Simulation summary

At the HSE06 hybrid DFT level, a Cu(Ga) center in CuAu-I ordered InGaAs2 (P-4m2, no. 115) (an ordered alloy, in its lowest form at each charge) (remark: a charge isn't stable at this strain; not checked against measurements) shows a defect level E(-1/-2) − Ev, (001) biaxial strain of +2% of 0.571 eV. According to HSE06 hybrid DFT, a C(O) center in HfZrO4 (hafnium zirconate) (Pc, no. 7) (an ordered alloy, in its lowest form at each charge) (remark: a charge isn't stable at this strain; not checked against measurements) has a defect level E(+2/-2) − Ev, (001) biaxial strain of +2% of 3.033 eV. At the HSE06 hybrid DFT level, Al(La)–O(i) in hexagonal lanthanum(III) oxide (in its lowest form at each charge) (remark: the pair may not be bound; the supercell may bias an open shell's anisotropy; it may have changed its form; not checked against measurements) shows a defect level E(+1/0) − Ev, (001) biaxial strain of +2% of 1.046 eV. At the HSE06 hybrid DFT level, B(Ga)–F(N) in GaN (gallium(III) nitride) (in its lowest form at each charge) (remark: its two charges lie on unlike sites or axes; a charge isn't stable at this strain; not checked against measurements) shows a defect level E(+2/0) − Ev, (001) biaxial strain of +2% of 3.064 eV. According to HSE06 hybrid DFT, C on Si's site next to interstitial Cu in α-quartz SiO2 (P3221) (in its lowest form at each charge) (remark: the supercell may bias an open shell's anisotropy; it may have changed its form; not checked against measurements) has a defect level E(+2/+1) − Ev, (001) biaxial strain of +2% of 2.174 eV. At the HSE06 hybrid DFT level, a Zn(Al) center in AlN (aluminium nitride) (in its lowest form at each charge) (remark: a charge isn't stable at this strain; not checked against measurements) shows a defect level E(+1/0) − Ev, (001) biaxial strain of +2% of -0.064 eV. According to HSE06 hybrid DFT, C(Si)–P(Si) in beta-trisilicon tetranitride (P63/m, no. 176) (in its lowest form at each charge) (remark: the supercell may bias an open shell's anisotropy; a charge isn't stable at this strain; not checked against measurements) has a defect level E(0/-1) − Ev, (001) biaxial strain of +2% of 3.555 eV. According to HSE06 hybrid DFT, N on O's site next to interstitial Li in monoclinic HfO2 (P21/c) (in its lowest form at each charge) (remark: the pair may not be bound; its two charges lie on unlike sites or axes; a charge isn't stable at this strain; not checked against measurements) has a defect level E(+2/0) − Ev, (001) biaxial strain of +2% of 1.465 eV.